Computed values

Task: estimate the r²SCAN+rVV10 result for Ag₂S₄O₁₃ [C2, #5].
Answer: crystallographic density Dx 3.35 g/cc, E_compound − E_competing phases 43 meV/atom and E_coh per atom 4.03 eV/atom